DFT results

DFT (r2SCAN) predicts that monoclinic intermetallic Mn$_{3}$Zn$_{2}$Ga$_{2}$ (100) (C2/m, no. 12) (d$_{slab}$ = 9.0 Å) has a DOS near E$_{F}$ (about ±0.2 eV) of 0.548 states/eV per atom, a near-E$_{F}$ spin polarization of -39.85 % and a max. atomic spin moment m$_{s}$ of 3.606 μB.